Calculated properties

The etch step (*O)2Si(OH)2 + HF(g) + H2O(g) → (*O)SiF(OH)2 + *OH + H2O(g) (HF breaking the Si-O back bond, with H2O as the proton's relay) on hydroxylated low-quartz SiO₂(0001) with 9.7 geminal Si-OH per nm² (1.44 nm² surface cell) was studied in r²SCAN+rVV10 (remark: not checked against measurements), where its E_ads of both molecules together before reaction (negative if bound) equals -1.08 eV, its ΔE (separated reactants → separated products) equals 0.43 eV, its overall reaction energy at the most favorable site found, separated reactants to separated products equals -0.32 eV and its reaction energy with products still adsorbed, relative to the separated reactants equals -0.25 eV.
Within r²SCAN+rVV10, ZrO₂:Dy (Pca2₁, 6.25% cation-site substitution, 1.56% of O sites vacant for charge balance) (fully relaxed, one Zr₃₀Dy₂O₆₃ special quasirandom structure (SQS), single-domain, x_1 along the long axis and x_3 along P, with P referenced to fluorite) (remark: not checked against measurements) is found to have an elastic stiffness constant C44 of 82 GPa, an elastic stiffness constant C55 of 77 GPa and an elastic stiffness constant C66 of 111 GPa.
Butanethiol adsorbed on native cobalt oxide, modelled as wurtzite CoO(0001) with 5.7 bridging OH/nm² (1.40 nm² supercell, gas pressure 10 Pa) was studied in transition-state theory on HSE06-D3(BJ)//r²SCAN+rVV10 (remark: not checked against measurements; includes a rearrangement of the surface), where its lg θeq for molecular adsorption at 250 °C, with no reactions considered equals -4.0.
The band of the up-and-down vibration of H bonded to three W (mixed with the in-plane vibration of H bonded to three W; 2 modes per cell) at the reacting site after the step H2 → H* + H* (H2 dissociates at a bond to H) on bare W(110) (1.1 nm² cell) was studied in r²SCAN+rVV10 (remark: such values missed their lab check in r2SCAN+rVV10; the product may have lower forms), where its harmonic vibrational frequency of the band's lowest mode equals 1253 cm^-1 and its highest harmonic frequency in the band equals 1258 cm^-1.
the gas-phase reaction Sn(CF3)4 → Sn(CF3)3 + CF3 was studied in CCSD(T)//PBE0-D3(BJ), where its BDE_298 equals 257.5 kJ mol⁻¹.
SiClI₂ on the mixed cobalt/silicon-terminated CoSi₂ (110) surface was studied in rev-vdW-DF2 (remark: some starts fell apart, so it may be short-lived), where its nearest-neighbour Si_ads–Co_surf distance equals 2.20 Å, its nearest-neighbour distance from adsorbate Si to surface Si equals 2.81 Å, its nearest-neighbour I_ads–Si_surf distance equals 3.11 Å, its nearest-neighbour I_ads–Co_surf distance equals 2.64 Å, its length of the Cl–Si bond in the adsorbed state equals 2.08 Å and its longest intra-adsorbate Si-I bond length equals 2.72 Å.
Within DFT-PBEsol, the band of the Hf-Cl stretch of Cl bonded to Hf (2 modes per cell) at the reacting site after the step HfCl4 → HfCl3* + Cl* on adsorbate-free Ge(100) with tilted dimers in a p(2×2) arrangement (cell area 1.3 nm²) (remark: the product may have lower forms) is found to have a bond length averaged over the stretching bonds of 2.292 Å.
Ga_Al substitutional defect at the 180° DW on (21-30) in wz-AlN (an IDB* broken by a kink at every 2.5 cells, which steps forward by shifting these kinks along, carrying one defect of charge 0 on every 82 Å² of wall) was studied in HSE06 on r²SCAN+rVV10 geometries (remark: not checked against measurements), where its E_bind (defect–wall, positive when attractive) equals 0.002 eV and its unsigned energy difference of the defect between the two domains equals 0.000 eV.
an O vacancy holding two H in amorphous Ga-Zn oxide (Ga:Zn = 5:1) (8 sampled sites that can trap electrons, Fermi level at the conduction band minimum) was studied in hybrid DFT (HSE06) (remark: a learned potential made the glass; not checked against measurements), where its fraction of sites with stable charge state 0 equals 88 % and its fraction of sites with stable charge state +2 equals 12 %.
gaseous Mg(allyl) (name: (allyl)magnesium) was studied in ωB97M-V without VV10//ωB97X-D3(BJ) (remark: not checked against measurements), where its isotropic static electronic polarizability equals 13.3 Å³.
Within HSE06-D3(BJ)//r²SCAN+rVV10, the reaction GeH3* → GeH* + H2(g) (elimination from an adsorbed fragment; the group's H leaves with one of its own H atoms) at the two atoms of one dimer (Si-GeH3 and Si-H) on otherwise H-terminated Si(001)-(2×1) (2.36 nm² surface cell) (remark: not checked against measurements; the surface rearranged as it relaxed) is found to have a net reaction energy to the desorbed, separated products of 1.45 eV, a reaction energy with products still adsorbed of 1.34 eV and an energy cost of desorbing the gaseous product from the surface of 0.11 eV.
Within r²SCAN+rVV10 on rescaled rev-vdW-DF2 geometries, In_Si in NiSi₂(111) (Si-terminated, top-plane site) (remark: the same calculation in rev-vdW-DF2 missed its lab check on pure metals) is found to have a reaction energy of In-for-Si substitution by InH₃ gas, with 3/2 H₂(g) and solid Si as by-products of -2.15 eV and a segregation energy ΔE_seg referenced to a like site 4.6 Å beneath the surface (negative values favour this site) of -1.00 eV.
Nb₂AlC MAX phase [P6₃/mmc] was studied in LAK (remark: not checked against measurements), where its resistivity–mean free path product for transport along a, constant-λ approximation equals 10.0 ×10⁻¹⁶ Ω m², its ρλ along the c axis at constant λ equals 43.6 ×10⁻¹⁶ Ω m² and its (ρ₀λ)_avg, average over transport directions, constant mean free path equals 13.5 ×10⁻¹⁶ Ω m².
The reaction B-C + NH3 → B-NH2 + H-C of one molecule with one B-C bond in non-crystalline SiBCN with 8 atom % H (represented by Si₂₈B₂₄N₅₄C₈H₁₀) (3 typical bonds, averaged) was studied in r²SCAN+rVV10 (remark: barely checked against measurements; the glass is a bond-switching model; this glass's gap and easiest reactions may be those of defects; probably about 0.2 eV too low, to judge by coupled cluster on molecules; at some sites it includes the molecule's move from another atom, where it may react more easily), where its activation energy Ea from the lowest-energy pre-reaction state at the bond equals 2.63 eV.
Within DFT (r2SCAN), an O atom (of a hydroxyl; neighbours Ga at 1.91 Å (which has 4 O), In at 2.24 Å (5 O), Zn at 2.33 Å (5 O); H at 0.973 Å; 0.97 Å from the defect) at interstitial H (charge -1; as a hydroxyl; nearest metals Ga at 2.5 Å, Zn at 2.6 Å, Ga at 2.6 Å, In at 2.8 Å and Ga at 3.0 Å) in a-InGaZnO₄ (cooling rate 270 K/ps) (remark: such values missed their lab check; a learned potential made the glass; metals trap two of the electrons, and in HSE06 such forms are almost never as stable as charge +1; includes a lasting rearrangement of the glass) is found to have a nuclear quadrupole coupling constant C_Q of ¹⁷O of -6.16 MHz and an asymmetry parameter η of the electric field gradient tensor of 0.31.
dangling bond on a silicon atom with two nitrogen and one oxygen nearest neighbors, in the vicinity of the Si₂N₂O/Si(001) interface (3.5 Å into the amorphous Si2N2O from interface 1, total charge 0, reaction: Si-H + H2O → Si-OH + H2) was studied in RPBE (remark: one path at one site in one model; not checked against measurements), where its ΔEIS relative to a lone neutral passivated DB and H₂O gas equals 0.84 eV, its energy of the transition state with respect to a lone neutral passivated site and a free H₂O molecule equals 2.40 eV and its relative energy of the final state (zero = neutral passivated site alone + H₂O gas) equals 0.82 eV.
Within scalar-relativistic PBE0, an isolated neutral Tl–Pb atom pair (lowest state found, referenced to the free atoms) (remark: not checked against measurements; lacks spin-orbit coupling, which matters here) is found to have an interatomic potential at 2 Å of 5.077 eV, an interatomic potential at 2.2 Å of 1.321 eV, an interatomic potential at 2.4 Å of -0.635 eV and an interatomic potential at 2.6 Å of -1.501 eV.
Within ωB97M-V/SMD//B3LYP-D4, the first intermediate in the aqueous cleavage of the Si-N bond of Si(NH2)3-N(SiH3)2 (a cluster model of silicon nitride) by two HF (3 further explicit waters, etchant at 1 mol/L, its parts already together, associative path; at this point: adduct) is found to have a WBI of the Si–N bond to the leaving group of 0.72, an IAO charge on the central Si atom of 1.76 e, an IAO partial charge of the leaving nitrogen atom of -1.32 e and a WBI(Si–F, new bond) of 0.45.
TiO₂:Ga (rutile, 2 Ga_Ti + 1 V_O in 8 f.u.) ((110) film, biaxial strain ε = -2%, minimum-energy configuration among those sampled, Cm space group, ideal rutile coordinates with a ≤ b) was studied in DFT (LDA) (remark: the same calculation in PBEsol on the r2SCAN+rVV10 structure missed its lab check; for one orientation of the dopants), where its optical dielectric constant ε_opt (E ∥ a) equals 5.99, its high-frequency dielectric constant along b equals 5.99 and its clamped-ion dielectric constant in the c direction equals 6.75.
The reaction Mo(NtBu)2(NMe2)2 → Mo(NtBu)2(NMe2)* + NMe2* (Mo(NtBu)2(NMe2)2 = bis(tert-butylimido)bis(dimethylamido)molybdenum) at a full inhibitor layer of bis(dimethylamino)dimethylsilane (bound by SiMe2(NMe2)2 → SiC4H12N* + C2H6N*; 1.1 per nm²), less one molecule per cell, on bare TiN(100) (1.78 nm² cell) was studied in r²SCAN+rVV10 (remark: not checked against measurements), where its final-state energy with products adsorbed, relative to reactants at infinite separation equals -3.47 eV.
Within LDA on r²SCAN+rVV10 geometries, the 180° domain wall on (21-30) in wurtzite CdS (an IDB* with a kink every 2½ cells, whose step moves those kinks, at -3% biaxial strain across the polar axis) (remark: not checked against measurements) is found to have an areal energy density of the domain wall of 172.4 mJ/m² and a domain-wall sideways-motion barrier per unit area (entire wall advancing one step) of 99.7 mJ/m².
A Zn atom (bonded to 4 O at 1.89 to 1.99 Å) in a-In–Ga–Zn–O with cation ratio In:Ga:Zn = 2:2:1 (quenched structure 6, no defects) was studied in HSE06 on r²SCAN geometries (remark: such values missed their lab check; a learned potential made the glass; the sign means little, as η is near 1), where its electric quadrupole interaction constant C_Q(⁶⁷Zn) equals 12.5 MHz.
Within ωB97M-V//ωB97X-D3(BJ), the gas-phase dissociative electron attachment e⁻ + BMeI2 → BI2⁻ + CH3 (remark: not checked against measurements) is found to have a thermodynamic threshold (T = 0 K) of 2.52 eV.
polar orthorhombic (Pca21) Hf0.5Zr0.5O2 with Ca on 3.12% of the cation sites and compensating vacancies on 1.56% of the O sites ((001) film at +3% biaxial strain, one quasi-random Zr16Hf15CaO63 cell, single domain, axis 1 the long one and 3 along the polarization as counted from fluorite) was studied in DFT-PBEsol (remark: not checked against measurements), where its elastic stiffness constant C11 equals 145 GPa, its elastic stiffness constant C22 equals 318 GPa, its elastic stiffness constant C33 equals 314 GPa, its elastic stiffness constant C23 equals 92 GPa, its elastic stiffness constant C13 equals 43 GPa and its elastic stiffness constant C12 equals 24 GPa.
An yttrium-for-germanium substitution in argutite (germanium dioxide) (charge state -1, free-carrier scattering neglected, defect concentration 1 × 10²⁰ cm⁻³, directionally averaged) was studied in r²SCAN + T-matrix and Boltzmann transport (remark: this method missed its lab check on dopants that give free carriers; the defect's scattering is probably a little low; rough, as an atom is too loosely held to be harmonic), where its lattice thermal conductivity κL at 200 K equals 61.9 W/m-K, its lattice thermal conductivity κL at 400 K equals 30.0 W/m-K and its lattice thermal conductivity κL at 600 K equals 20.0 W/m-K.
Within PBE0-D3(BJ)//ωB97X-D3(BJ), the gas-phase dissociative electron attachment e⁻ + Si(vinyl)F → Si(vinyl)⁻ + F (remark: not checked against measurements) is found to have a thermodynamic threshold (T = 0 K) of 4.87 eV.
The reaction O-[C6H15Si]* + HfCp(NMe2)3 → O-Hf(C5H5)(NMe2)2* + [C6H15Si]NMe2 (HfCp(NMe2)3 = (cyclopentadienyl)tris(dimethylamido)hafnium) at a full inhibitor layer of butyl(dimethylamino)dimethylsilane (bound by SiMe2(nBu)(NMe2) + H* → SiC6H15* + C2H7N; 2.5 per nm²), less one molecule per cell, on a-HfO₂ (6.7 OH/nm²) (1.19 nm² supercell, gas pressure 10 Pa) was studied in transition-state theory on HSE06-D3(BJ)//r²SCAN+rVV10 (remark: not checked against measurements; from a constrained structure, not a true saddle; one patch of a glass that a learned potential made; the final products' energy is unknown; with estimated vibrations), where its log10 of the net rate per site in s⁻¹ at 150 °C, ignoring competing reactions equals -39.7, its log10 of the net rate per site in s⁻¹ at 250 °C, ignoring competing reactions equals -33.3 and its log10 of the net rate per site in s⁻¹ at 350 °C, ignoring competing reactions equals -28.9.
Within DFT (r2SCAN), the (32-53) twin boundary of TaN in its WC-type structure (remark: a lower structure may exist) is found to have a distance of closest approach between N atoms of 2.72 Å, a shortest N···Ta contact of 1.96 Å and a distance of closest approach between Ta atoms of 2.70 Å.
Within B2GP-PLYP-D3(BJ)//ωB97X-D3(BJ), the gas-phase dissociative ionization e⁻ + MoOCl(OMe) → MoO(OMe)⁺ + Cl + 2 e⁻ (remark: not checked against measurements) is found to have a thermodynamic threshold (T = 0 K) of 11.91 eV.
gaseous NEt3⁺ (doublet, cation of: triethylamine) was studied in ωB97X-D3(BJ), where its ZPVE equals 5.646 eV.
Within RPBE//rev-vdW-DF2, RhCp(CO)2 adsorbed on Rh(111) precovered with 5.1 H per nm² (surface cell area 1.57 nm²) (remark: the same calculation in rev-vdW-DF2 missed its lab check on clean surfaces) is found to have an adsorbate binding energy (negative = attractive) of -1.32 eV.
the gas-phase dissociation In(NEtMe)3⁻ → In(NEtMe)2⁻ + NEtMe was studied in ωB97M-V//ωB97X-D3(BJ) (remark: not checked against measurements), where its 0 K dissociation energy equals 1.21 eV.